Simulation summary

Compound; Symmetry; Theory; Result
NaBi(CO3)2; C2/c; r2SCAN shifted to the HSE06 gap + spin-orbit coupling; "long-wavelength index of refraction 1.86; high-frequency dielectric constant 3.46; refractive index n (λ = 589 nm) 1.91; static electronic birefringence 0.244; refractive-index anisotropy at 589 nm 0.266; Abbe number 25"
Bi2S6Sr5Te2; P-3m1; r2SCAN+rVV10 shifted to the HSE06 gap; "long-wavelength index of refraction 2.80; high-frequency dielectric constant 7.84; refractive index n (λ = 589 nm) 3.37; static electronic birefringence 0.123; refractive-index anisotropy at 589 nm 0.386; photon energy at which the direct absorption coefficient reaches 1 μm⁻¹ 1.97 eV"